DFT results

At the r²SCAN level, Mg4AuHg in No. 26 shows an energy width of the hyperbolic regime of 0.00 eV, a CIE 1976 a,b chroma of 1.4, a CIE L* of 90, a redness (a*) of 0.00, a b* color value (+ yellow, − blue) of 1 and a minimum plasma frequency over polarization directions of 5.65 eV.

At the phonons at Γ and the response to a field (r²SCAN+D4) level, kawazulite (Bi2Te2Se) (temperature: 600, carriers: holes, doping: 19) shows a static dielectric constant used in AMSET of 60.2 and an effective polar-mode energy Epo of 18 meV.

According to r²SCAN, Ba3Mn2O8 in No. 166 has a formation energy of -2.56 eV per atom.

At the HSE06 level, CsAlSiO4 in No. 33 shows a theoretical minimum vertical gap between the valence and conduction bands of 6.32 eV, a theoretical Eg^SOC of 6.32 eV, a ρ of 3.61 g/cm3 and a decomposition energy ΔEd (compound minus competing phases) of -49 meV per atom.

At the r²SCAN+rVV10 level, irarsite (IrAsS) in No. 198 shows a compression modulus of 188 GPa.

At the HSE06 level, ordered ZnSe0.2S0.8 in No. 82 shows a theoretical bandgap energy of 3.15 eV.

At the HSE06 level, Sr3Ga2O6 in No. 139 shows a theoretical bandgap energy of 2.86 eV.

According to Boltzmann equation in r²SCAN+rVV10, with S's mass set to 127.6, Ga4SnSb2S in No. 121 (temperature: 300, mass of: S, mass: 127.6) has a κl,avg (300 K, BTE, r2SCAN, mass of one element modified) of 11.20 W/(m K), a phonon thermal conductivity κph in the highest-κ direction at room temperature, from the Boltzmann equation with r2SCAN and a modified mass for one element of 11.79 W/(m K), a smallest principal component of the lattice thermal conductivity tensor at room temperature from the Boltzmann transport equation with r²SCAN and a modified mass for one element of 10.02 W/(m K), a ratio of maximum to minimum directional lattice thermal conductivity at room temperature from the Boltzmann transport equation with r2SCAN and an altered atomic mass for one element of 1.18, a direction-averaged κL at room temperature without isotope scattering (r2SCAN phonon BTE, modified atomic mass for one element) of 11.33 W/(m K) and a mean fractional linewidth ⟨Γ/ω⟩ at room temperature from the phonon BTE (r2SCAN, one element assigned a different mass) of 1.11 %.